Computed values

## rhombohedral cadmium zinc selenide (Cd<sub>2</sub>Zn<sub>3</sub>Se<sub>5</sub>) (space group R3m), on the lattice of Cd2Zn3S5
DFT (PBEsol) results
computed band-gap energy: 1.03 eV

## tetragonal hafnium(IV) oxide, -1% uniaxial strain along [001]
HSE06@PBE results
computed band-gap energy: 6.45 eV
measured: unstrained HfO2 (amorphous): band gap = 5.7 eV (electron energy loss spectroscopy)

## InAgSe (space group P4/mmm), at 15 GPa
LDA (VWN) results
computed band-gap energy: 0.00 eV

## 2H-MoTe2 (space group P63/mmc), -1% biaxial strain in the (0001) plane
DFT (LDA) results
computed band-gap energy: 0.70 eV
measured: unstrained MoTe2 (P63/mmc): band gap = 1.0 eV (single crystal, resistivity versus temperature)

## Ta2Nb2CN3 (space group C2/m)
DFT (r2SCAN) results
computed band-gap energy: 0.00 eV

## 1T-HfS2 (space group P-3m1), +3.38% shear strain between [1-100] and [11-20]
PBE+D3(BJ) results
computed band-gap energy: 0.80 eV
measured: unstrained HfS2 (P-3m1): band gap = 2.0 eV (indirect)

## monoclinic SiGe (space group C2/m), -0.75% biaxial strain in the (100) plane
DFT (PBEsol) results
computed band-gap energy: 0.32 eV
measured: Si0.5Ge0.5 (alloy, amorphous): optical gap = 1.43 eV (film, hydrogenated a-Si,Ge:H, about 50 at.% Ge, magnetron sputtered, Tauc plot)

## Zn2SSe (space group P3m1)
DFT (r2SCAN) results
computed band-gap energy: 2.03 eV

## hexagonal Ni<sub>6</sub>GeSi<sub>2</sub> (space group P-62m)
DFT (PBEsol) results
computed band-gap energy: 0.00 eV

## orthorhombic cesium barium iodide (CsBaI<sub>3</sub>) (space group Pnma), on the lattice of CsPbI3
PBE0@PBE results
computed band-gap energy: 4.83 eV

## tungsten molybdenum sulfide (WMoS<sub>4</sub>), 2D sheet, +1% uniaxial strain in its plane, at right angles to a shortest lattice vector
HSE06@PBE results
computed band-gap energy: 2.18 eV

## tetragonal Li<sub>5</sub>ScN<sub>2</sub>Te (space group P4/mmm), on the lattice of Li5GaN2Te
DFT (PBEsol) results
remark: doubtful: so small a gap may close between the k-points
computed band-gap energy: 0.02 eV